TiAl3-type VPt₃, +3% biaxial strain in the (100) plane, other dimensions held / hybrid DFT (HSE06) / computed band gap 0.00 eV
Ti4Al3Ag [I4/mmm] / hybrid DFT (HSE06) / computed band gap 0.00 eV